When Hf6ON (space group R-3) (temperature: 1000, mass of: Hf, mass: 16.0) is calculated with Boltzmann equation in r2SCAN, with Hf's mass set to 16 (remark: without scattering by electrons; metallic, and in good metals electrons carry most of the heat; the lattice part leaves out scattering by electrons, so may be too high), the r2SCAN lattice thermal conductivity κ_lat in the b direction at 1000 K from the Boltzmann transport equation with one element's mass altered is 8.26 W/m-K and the κL along c at 1000 K (r2SCAN BTE, mass of one atomic species changed) is 9.74 W/m-K.